Relaxed structures from a DFT study of Si on In's site at the perfect screw dislocation in InP (F-43m)

They can include metastable forms and reference structures, such as a clean host or a free molecule. Learned potentials proposed many of the starting structures, and made any amorphous part.

The defect in the dipole's cell (In287P288Si, charge -1), relaxed in r2SCAN:
576
Lattice="22.1075 -20.4519 2.0873 21.4886 20.4519 -2.0897 0 0 16.707" pbc="T T T"
In 31.326 10.658 -1.025
P 14.4 9.719 -0.783
P 28.9 9.877 -0.803
In 14.398 7.164 -0.699
P 26.49 6.495 -0.626
P 21.653 9.806 -0.571
In 16.807 10.59 -0.63
In 24.06 10.688 -0.619
P 16.801 13.147 -0.592
In 26.46 14.118 -0.64
P 19.263 6.376 -0.544
In 21.675 7.245 -0.527
P 24.049 13.247 -0.542
In 19.205 14.023 -0.506
In 19.304 3.822 -0.388
In 26.574 3.95 -0.391
P 19.181 16.577 -0.342
In 21.578 17.464 -0.324
In 17.131 0.408 -0.042
In 42.36 0.416 0.027
P 21.49 20.009 -0.025
In 6.021 0.498 0.105
In 31.162 0.606 0.147
In 14.709 -3.068 0.41
P 5.919 3.035 0.415
In 37.389 3.746 0.449
P 34.988 2.835 0.631
P 12.356 -4.038 0.736
In 8.33 3.843 0.679
In 12.291 -6.556 0.817
In 28.942 -2.887 0.797
P 8.333 6.408 0.787
P 31.624 -7.229 0.896
In 32.547 7.232 0.915
In 31.641 -9.79 0.998
P 10.75 9.768 1.037
P 32.553 9.799 1.026
In 10.751 7.206 1.139
P 9.843 -7.234 1.182
P 30.117 6.509 1.238
In 34.014 -6.361 1.258
In 29.994 3.967 1.31
In 13.171 10.588 1.264
In 27.694 10.714 1.32
P 33.982 -3.771 1.367
P 13.242 2.892 1.381
P 15.623 6.338 1.425
P 27.696 13.279 1.412
P 11.164 -0.607 1.52
P 27.751 2.808 1.512
In 18.035 7.202 1.528
In 25.295 7.304 1.482
P 18.022 9.761 1.473
P 25.278 9.863 1.46
In 20.431 10.632 1.52
In 15.575 14.004 1.481
P 4.943 -3.775 1.642
In 7.343 -2.872 1.562
In 15.642 3.78 1.581
P 22.892 6.401 1.562
P 20.415 13.191 1.581
In 22.82 14.069 1.568
In 36.416 -3.028 1.65
P 20.518 2.966 1.728
In 22.928 3.834 1.706
P 22.786 16.622 1.747
Si 27.902 -0.713 1.997
P 25.622 -0.503 2.047
P 36.229 -0.481 1.982
In 13.477 0.385 2.004
P 18.246 -0.46 2.11
In 20.65 0.422 2.055
In 38.667 0.386 2.093
In 2.379 0.456 2.082
P 7.241 -0.352 2.171
P 20.798 -17.488 2.403
In 23.2 -16.605 2.411
P 23.061 -3.872 2.388
In 25.478 -3.062 2.407
In 18.295 -3.01 2.381
P 15.894 -3.887 2.523
P 38.635 2.925 2.502
In 4.717 3.872 2.521
P 23.175 -14.052 2.563
In 18.317 -13.267 2.604
In 25.585 -13.187 2.645
In 20.724 -9.837 2.613
P 20.713 -7.281 2.557
In 23.122 -6.42 2.567
P 15.907 -14.139 2.709
P 18.316 -10.707 2.666
P 25.584 -10.631 2.672
P 28.004 -7.203 2.719
In 15.898 -6.443 2.663
In 11.043 -3.013 2.696
In 27.995 -9.754 2.818
P 30.522 -3.846 2.801
P 9.559 3.123 2.84
In 33.744 3.77 2.825
In 13.485 -9.851 2.884
P 13.494 -7.295 2.92
P 33.775 6.342 2.948
In 30.441 -6.382 2.977
In 9.491 0.588 3.088
In 31.258 0.596 3.067
In 31.33 10.675 3.15
P 35.279 -7.308 3.32
In 8.629 -6.323 3.315
P 31.312 3.13 3.35
P 11.988 6.344 3.281
In 11.997 3.774 3.394
In 28.901 7.301 3.363
P 14.382 9.761 3.399
P 28.908 9.864 3.386
P 8.667 -3.748 3.514
In 26.612 3.829 3.519
P 26.509 6.415 3.539
In 14.398 7.197 3.481
In 16.797 10.607 3.546
In 26.456 14.106 3.531
In 32.846 -3.064 3.59
P 19.252 6.357 3.631
In 21.664 7.231 3.638
P 21.649 9.793 3.605
In 24.055 10.677 3.562
P 16.784 13.167 3.585
P 24.046 13.236 3.636
P 37.674 -3.892 3.71
P 16.868 2.921 3.716
In 19.193 14.036 3.674
In 40.071 -3.016 3.842
In 3.699 -2.946 3.777
P 24.183 2.984 3.784
In 19.281 3.798 3.785
P 19.16 16.593 3.843
In 21.56 17.477 3.86
P 28.996 -0.384 3.977
P 39.986 -0.465 4.112
P 21.916 -0.443 4.126
In 16.927 0.384 4.13
In 24.334 0.439 4.087
P 14.481 -0.482 4.247
P 3.533 -0.411 4.162
In 35.211 0.373 4.229
In 42.378 0.422 4.162
In 5.908 0.456 4.247
P 21.454 20.023 4.164
P 24.422 -17.452 4.48
In 19.557 -16.652 4.513
P 19.503 -3.871 4.48
In 21.904 -2.989 4.459
In 19.522 -6.426 4.643
P 26.766 -3.809 4.558
In 14.642 -3.028 4.583
P 5.945 3.017 4.595
In 37.404 3.774 4.642
P 19.545 -14.094 4.676
P 26.801 -14.028 4.74
In 21.953 -13.217 4.657
P 21.951 -10.659 4.703
In 24.364 -9.788 4.745
P 17.117 -7.301 4.736
P 24.362 -7.231 4.674
In 29.188 -2.912 4.707
P 32.895 -0.619 4.704
In 14.7 -13.284 4.834
In 17.114 -9.858 4.769
In 26.779 -6.359 4.774
P 35.006 2.89 4.837
In 29.21 -13.18 4.929
P 14.711 -10.727 4.926
P 29.21 -10.628 4.925
P 12.2 -3.77 4.885
In 8.33 3.96 4.903
In 12.233 -6.365 4.986
P 8.32 6.491 4.979
P 31.647 -7.292 5.101
In 32.535 7.214 5.082
In 31.636 -9.84 5.188
P 10.757 9.775 5.235
P 32.544 9.782 5.194
In 10.76 7.216 5.325
P 9.835 -7.207 5.363
In 34.086 -6.575 5.434
P 30.121 6.417 5.422
P 34.167 -4.058 5.544
In 30.121 3.841 5.525
In 13.176 10.588 5.488
In 27.678 10.707 5.489
P 13.222 2.829 5.592
P 15.614 6.315 5.595
In 25.295 7.256 5.628
P 18.017 9.756 5.641
P 25.275 9.824 5.628
P 27.675 13.264 5.592
In 7.364 -2.919 5.713
P 27.705 3.048 5.739
P 22.886 6.387 5.726
In 18.025 7.193 5.699
In 20.427 10.631 5.69
In 15.577 13.991 5.683
In 22.823 14.077 5.739
P 4.949 -3.792 5.813
In 36.506 -3.075 5.837
In 15.626 3.749 5.765
In 22.94 3.825 5.847
P 20.417 13.192 5.75
P 20.526 2.96 5.888
P 22.797 16.633 5.914
In 9.468 0.549 6.042
In 27.81 0.522 6.083
P 18.242 -0.475 6.192
P 36.548 -0.531 6.179
P 25.441 -0.421 6.24
In 20.642 0.412 6.159
P 7.125 -0.413 6.299
In 38.88 0.402 6.269
In 2.362 0.458 6.294
In 13.371 0.347 6.433
In 18.275 -3.02 6.538
P 20.796 -17.486 6.572
In 23.198 -16.606 6.58
P 23.13 -3.833 6.57
In 25.545 -2.964 6.606
P 23.179 -14.051 6.736
P 20.735 -7.261 6.74
In 23.146 -6.388 6.745
P 15.878 -3.905 6.654
P 38.675 2.93 6.673
In 4.713 3.876 6.671
In 18.327 -13.25 6.783
In 25.588 -13.18 6.822
P 25.583 -10.625 6.847
In 20.738 -9.819 6.793
In 15.891 -6.461 6.821
P 15.92 -14.117 6.9
P 18.329 -10.69 6.85
P 27.993 -7.216 6.899
P 30.42 -3.812 6.918
In 13.476 -9.864 7.018
In 27.998 -9.771 6.99
P 13.478 -7.304 7.015
P 32.93 -0.611 6.973
P 9.551 2.983 6.97
In 33.726 3.779 7.027
In 30.409 -6.368 7.113
In 11.044 -3.124 7.127
P 33.761 6.349 7.128
In 31.318 10.646 7.325
In 8.605 -6.348 7.505
In 32.842 -3.125 7.485
P 11.976 6.335 7.461
In 28.896 7.298 7.512
P 28.894 9.853 7.548
P 35.276 -7.31 7.591
P 11.164 -0.609 7.612
P 31.333 2.987 7.599
In 11.95 3.77 7.551
P 14.401 9.716 7.58
P 8.614 -3.789 7.727
P 26.495 6.43 7.724
In 14.4 7.16 7.66
In 16.807 10.588 7.727
In 24.059 10.682 7.721
In 26.458 14.116 7.711
P 19.261 6.37 7.802
In 21.672 7.237 7.807
P 21.652 9.799 7.775
P 16.799 13.146 7.769
P 24.047 13.242 7.807
P 37.669 -3.907 7.948
In 3.713 -2.932 7.945
P 16.901 2.932 7.893
In 26.523 3.869 7.853
In 19.202 14.023 7.851
In 40.061 -3.021 8.047
P 24.118 2.998 7.98
In 19.303 3.815 7.95
P 19.176 16.578 8.023
In 21.573 17.466 8.034
In 35.133 0.346 8.146
P 3.617 -0.393 8.338
P 21.788 -0.438 8.315
P 28.919 -0.417 8.258
In 17.129 0.404 8.292
In 24.183 0.452 8.271
P 21.486 20.012 8.331
P 14.791 -0.53 8.393
P 39.979 -0.475 8.374
In 42.362 0.422 8.379
In 6.021 0.499 8.459
P 19.485 -3.865 8.646
In 21.892 -2.985 8.621
In 31.252 0.555 8.556
P 24.415 -17.445 8.657
In 19.581 -16.632 8.691
In 21.965 -13.209 8.831
In 19.51 -6.42 8.817
P 26.759 -3.807 8.758
In 14.7 -3.072 8.759
P 5.92 3.037 8.768
In 37.401 3.75 8.8
P 19.558 -14.08 8.851
P 26.806 -14.02 8.916
P 21.959 -10.653 8.879
In 17.103 -9.85 8.947
In 24.369 -9.782 8.925
P 17.1 -7.289 8.914
P 24.364 -7.227 8.854
In 29.167 -2.915 8.918
In 14.687 -13.26 9.013
In 26.776 -6.358 8.957
P 35.002 2.833 8.982
In 8.332 3.845 9.032
In 29.21 -13.149 9.139
P 14.686 -10.693 9.103
P 29.215 -10.596 9.115
P 12.349 -4.044 9.087
P 8.335 6.41 9.138
In 12.284 -6.562 9.169
P 31.625 -7.215 9.265
In 32.549 7.232 9.268
In 31.64 -9.784 9.363
P 10.745 9.784 9.403
P 32.549 9.797 9.379
P 9.837 -7.244 9.534
In 10.749 7.217 9.499
In 34.023 -6.369 9.618
P 30.111 6.506 9.592
In 13.171 10.591 9.624
P 33.98 -3.776 9.732
P 13.248 2.888 9.737
In 30.119 3.97 9.663
In 27.693 10.711 9.667
P 15.628 6.332 9.781
In 25.281 7.301 9.806
P 18.025 9.755 9.826
P 25.276 9.859 9.799
P 27.696 13.275 9.762
In 15.57 14.002 9.842
In 7.342 -2.873 9.914
P 11.17 -0.609 9.875
P 27.737 3.025 9.948
In 15.649 3.773 9.937
P 22.88 6.408 9.908
In 18.04 7.195 9.88
In 20.434 10.627 9.869
P 20.417 13.186 9.933
In 22.82 14.068 9.916
P 4.941 -3.777 9.995
In 36.418 -3.029 10.014
P 20.504 2.966 10.076
In 22.905 3.849 10.055
P 22.787 16.622 10.099
P 36.237 -0.482 10.338
In 27.717 0.461 10.333
P 25.344 -0.417 10.404
In 13.486 0.381 10.358
In 20.606 0.422 10.402
In 38.675 0.387 10.446
In 2.377 0.458 10.436
P 18.214 -0.467 10.457
P 7.242 -0.352 10.524
P 23.104 -3.838 10.737
In 18.282 -3.016 10.725
P 20.801 -17.482 10.755
In 23.202 -16.598 10.763
In 25.509 -2.952 10.789
P 23.18 -14.044 10.916
P 20.728 -7.267 10.909
In 23.136 -6.39 10.92
P 15.883 -3.892 10.871
P 38.641 2.926 10.856
In 4.717 3.874 10.873
In 18.323 -13.26 10.957
In 25.589 -13.176 10.998
P 18.324 -10.699 11.019
P 25.589 -10.616 11.026
In 20.734 -9.825 10.966
In 15.893 -6.447 11.014
In 11.043 -3.015 11.048
P 15.913 -14.135 11.061
P 28.003 -7.182 11.083
In 13.482 -9.855 11.236
In 27.998 -9.738 11.173
P 30.425 -3.73 11.158
P 9.562 3.122 11.193
In 33.775 3.774 11.18
P 13.488 -7.299 11.272
In 30.417 -6.308 11.308
P 33.779 6.347 11.301
In 9.494 0.586 11.441
In 31.253 0.596 11.513
In 31.331 10.68 11.504
P 11.991 6.344 11.633
P 35.272 -7.304 11.689
In 8.628 -6.325 11.666
P 31.342 3.136 11.729
In 11.999 3.773 11.747
In 28.906 7.312 11.724
P 28.907 9.872 11.735
In 14.402 7.196 11.835
P 14.385 9.76 11.753
P 8.667 -3.75 11.865
In 32.813 -3.017 11.92
P 26.488 6.483 11.89
In 16.801 10.603 11.899
In 24.055 10.68 11.905
P 16.786 13.163 11.939
In 26.458 14.107 11.881
In 26.505 3.932 11.996
P 19.255 6.353 11.987
In 21.663 7.234 11.996
P 21.651 9.794 11.956
P 24.048 13.237 11.983
In 19.194 14.031 12.026
P 37.651 -3.894 12.083
In 3.7 -2.945 12.13
P 16.874 2.918 12.076
In 40.054 -3.019 12.206
P 24.121 3.012 12.155
In 19.287 3.794 12.15
P 19.159 16.588 12.195
In 21.56 17.474 12.212
P 39.977 -0.468 12.473
P 3.534 -0.411 12.514
P 21.817 -0.439 12.504
P 29.01 -0.316 12.461
In 16.935 0.383 12.499
In 42.372 0.418 12.519
In 24.194 0.465 12.48
P 21.453 20.02 12.518
P 14.488 -0.482 12.607
In 35.235 0.384 12.588
In 5.909 0.457 12.599
P 24.422 -17.45 12.832
P 19.486 -3.875 12.822
In 21.88 -2.986 12.793
In 19.561 -16.65 12.867
P 26.746 -3.785 12.919
In 14.643 -3.029 12.937
P 5.945 3.018 12.946
P 19.547 -14.091 13.029
In 21.955 -13.213 13.01
P 24.359 -7.222 13.029
In 19.517 -6.427 12.993
In 37.414 3.778 12.997
P 26.803 -14.025 13.09
P 21.953 -10.655 13.057
In 17.115 -9.857 13.121
In 24.365 -9.781 13.102
P 17.114 -7.301 13.087
In 26.769 -6.341 13.137
In 29.131 -2.834 13.148
P 32.926 -0.606 13.076
In 14.705 -13.281 13.186
P 12.2 -3.769 13.238
P 35.018 2.896 13.198
In 29.214 -13.177 13.279
P 14.711 -10.725 13.278
P 29.212 -10.626 13.271
In 12.234 -6.363 13.339
In 8.331 3.96 13.254
P 8.32 6.491 13.329
In 32.543 7.228 13.437
In 31.62 -9.785 13.535
P 31.608 -7.221 13.453
P 32.55 9.795 13.548
P 10.752 9.788 13.567
P 9.835 -7.203 13.716
In 10.758 7.227 13.666
In 34.061 -6.552 13.789
P 30.128 6.451 13.78
In 13.171 10.598 13.835
In 27.682 10.718 13.844
P 34.083 -4.035 13.909
P 13.226 2.828 13.945
In 30.115 3.88 13.883
P 15.618 6.314 13.949
P 27.678 13.273 13.944
In 25.279 7.297 13.998
P 18.021 9.754 13.995
P 25.272 9.856 13.982
In 20.432 10.629 14.045
In 15.572 13.992 14.032
In 7.367 -2.918 14.065
P 27.678 3.184 14.117
In 15.629 3.749 14.123
P 22.881 6.407 14.091
In 18.03 7.192 14.056
P 20.421 13.19 14.102
In 22.828 14.074 14.091
P 4.952 -3.791 14.164
In 36.446 -3.077 14.196
In 22.934 3.849 14.249
P 20.527 2.965 14.262
P 22.801 16.63 14.264
In 9.47 0.55 14.393
In 27.783 0.683 14.484
P 18.249 -0.47 14.574
P 36.532 -0.535 14.552
P 25.448 -0.399 14.552
In 20.651 0.419 14.582
In 38.868 0.394 14.632
In 2.361 0.455 14.647
P 7.126 -0.411 14.652
In 13.376 0.347 14.79
P 20.794 -17.49 14.927
In 23.196 -16.611 14.933
P 23.081 -3.831 14.906
In 18.277 -3.016 14.892
In 25.484 -2.953 14.942
P 15.88 -3.902 15.007
P 38.669 2.923 15.031
In 4.712 3.872 15.024
P 23.177 -14.057 15.089
In 18.328 -13.249 15.136
In 20.734 -9.82 15.146
P 20.727 -7.263 15.091
In 23.135 -6.386 15.099
In 25.586 -13.186 15.173
P 18.325 -10.69 15.203
P 25.58 -10.633 15.2
P 27.995 -7.235 15.237
In 15.894 -6.456 15.174
P 15.921 -14.114 15.254
In 27.999 -9.784 15.338
P 32.888 -0.599 15.339
P 9.55 2.984 15.322
In 13.481 -9.856 15.371
P 13.481 -7.297 15.368
P 30.278 -3.726 15.424
In 33.717 3.788 15.383
In 30.379 -6.295 15.49
In 11.049 -3.122 15.481
P 33.766 6.359 15.481
P 11.975 6.337 15.802
P 35.268 -7.3 15.936
In 8.608 -6.342 15.86
In 32.744 -3.115 15.871
In 11.949 3.773 15.898
In 28.899 7.325 15.88
P 11.166 -0.607 15.964
P 31.32 3.043 15.958
P 8.618 -3.784 16.081
P 37.657 -3.906 16.287
In 3.716 -2.933 16.297
P 16.903 2.935 16.254
P 24.166 3.022 16.346
In 40.053 -3.024 16.394
In 35.1 0.349 16.509
P 28.797 -0.304 16.635
In 24.335 0.475 16.648
P 39.977 -0.48 16.731
P 3.618 -0.395 16.69
P 21.899 -0.416 16.707
P 14.794 -0.527 16.756
P 24.413 -17.449 17.01
In 19.575 -16.642 17.047
P 19.485 -3.856 17.002
P 26.625 -3.927 17.036
In 21.889 -2.971 16.976
P 19.549 -14.091 17.206
In 21.955 -13.227 17.185
P 21.939 -10.676 17.232
P 24.324 -7.276 17.204
In 19.512 -6.415 17.17
P 26.804 -14.025 17.269
In 17.104 -9.846 17.3
In 24.347 -9.82 17.278
P 17.102 -7.285 17.268
In 26.738 -6.44 17.285
In 14.69 -13.254 17.367
In 29.209 -13.155 17.492
P 14.688 -10.688 17.456
P 29.215 -10.605 17.466
